With WC, we obtain for LaLuCu₂O₂Te₂ in P4mm, No. 99 (remark: doubtful: it includes the strain energy of another functional's geometry) an E_form of -1.83 eV per atom.

With hybrid DFT (HSE06), we obtain for Ba₂Sr₂AsSbBr₂ in P2/m, No. 10 an E_form of -1.72 eV per atom.

Calculations on TlSiTe₃ in P-31m, No. 162 with DFT (LDA) yield an E_form of -0.05 eV per atom.

Calculations on AgTlSnCl₃F₃ in P1, No. 1 with DFT (r2SCAN) yield an E_form of -1.68 eV per atom.

Calculations on Sr₃Ga₂O₆ (strontium gallium oxide) in I4/mmm, No. 139 with optPBE-vdW yield an E_form of -2.63 eV per atom.

With PET-OMat-S (machine-learned potential), we obtain for Sn₂Ge₃Se₂Te₃ in R3m, No. 160 an E_form of -0.21 eV per atom.

Calculations on In₄GaP₄Sb in Imm2, No. 44 with DFT (PBEsol) yield an E_form of -0.17 eV per atom.

With hybrid DFT (HSE06), we obtain for Rb₂PBr₅ in I4mm, No. 107 an E_form of -1.16 eV per atom.

With hybrid DFT (HSE06), we obtain for the Mg-Rh-Cu-Ga compound MgRhCuGa in Pmmm, No. 47 (remark: doubtful: it relaxed to a cell whose proportions differ from the given one's by over 8%) an E_form of -0.51 eV per atom.

With HSE06+D3(BJ), we obtain for AlSbSe₃ in C2/m, No. 12 an E_form of -0.51 eV per atom.

Calculations on In₄Si₃GeO₁₄ in Pm, No. 6 with r2SCAN+rVV10 yield an E_form of -2.32 eV per atom.

With DFT (PBEsol), we obtain for HgSnSbBi in R3m, No. 160 an E_form of 0.13 eV per atom.

Calculations on the Mo-Ta-W compound MoTa₂W₃ in P2/m, No. 10 with hybrid DFT (HSE06) yield an E_form of -0.08 eV per atom.

With SevenNet-l3i5 (machine-learned potential), we obtain for Co₂Al₂SiGe in Imma, No. 74 an E_form of -0.45 eV per atom.

Calculations on Sr2PbGeO4 in Pmm2 with DFT (PBEsol) yield an E_form of -1.99 eV per atom.

Calculations on BaRh₂GaAs (barium rhodium gallium arsenide) in I4mm, No. 107 with SevenNet-0 (machine-learned potential) yield an E_form of -0.77 eV per atom.

With LAK, we obtain for the Ni-Cu-Al compound NiCu₂Al in P4/mmm, No. 123 an E_form of -0.24 eV per atom.

Calculations on ZrClBr₂ in Ama2, No. 40 with rev-vdW-DF2 (remark: doubtful: it includes the strain energy of another functional's geometry) yield an E_form of -1.75 eV per atom.

With hybrid DFT (HSE06), we obtain for the Zr-Mo-Ru compound Zr₂MoRu in Fm-3m, No. 225 an E_form of -0.32 eV per atom.

Calculations on Ba5SnS6 in C2/m with DFT (PBEsol) yield an E_form of -1.86 eV per atom.

Calculations on A15 Nb₃Ir with DFT (LDA) yield an E_form of -0.42 eV per atom.

Calculations on NaLiSe in P42/mmc with PET-MAD-S 1.6 (machine-learned potential) yield an E_form of -1.29 eV per atom.

With DFT (LDA), we obtain for Ba2Ga in I4/mmm an E_form of -0.35 eV per atom.

With MACE-MPA-0 (machine-learned potential), we obtain for the Ta-Cr-Fe compound Ta₂CrFe in Fm-3m, No. 225 an E_form of -0.13 eV per atom.

With DFT (LDA), we obtain for CsLuS2 in P63/mmc (remark: doubtful: it includes the strain energy of another functional's geometry) an E_form of -1.95 eV per atom.

With hybrid DFT (HSE06), we obtain for Y₃AgAl₃Ge₂ (yttrium silver aluminum germanide) in P-62m, No. 189 an E_form of -0.70 eV per atom.

With WC, we obtain for Mg₂CdSnTe₄ (magnesium cadmium tin telluride) in P2/m, No. 10 (remark: doubtful: it includes the strain energy of another functional's geometry) an E_form of -0.53 eV per atom.

Calculations on Cs₂Li₄AsSb in Pmm2, No. 25 with MACE-MPA-0 (machine-learned potential) yield an E_form of -0.57 eV per atom.

With AM05, we obtain for Na₂LiSbSe₄ in I-4, No. 82 (remark: doubtful: it includes the strain energy of another functional's geometry) an E_form of -0.71 eV per atom.

Calculations on Na₂MgBrClI₂ in Immm, No. 71 with DFT (PBEsol) yield an E_form of -1.48 eV per atom.

Calculations on Cd2Si2PSb2As in C2 with r2SCAN+SOC yield an E_form of -0.08 eV per atom.

Calculations on vanadium diboride in R-3m, No. 166 with DFT (LDA) yield an E_form of -0.34 eV per atom. Experiment gives VB2 (P6/mmm) a formation enthalpy of -203.67 kJ/mol (298 K).